Ba2NiPt3Sb4 (space group P-4m2), 121Sb Mössbauer spectrum by DFT (r2SCAN) => mean IS (vs. InSb) 0.45 mm/s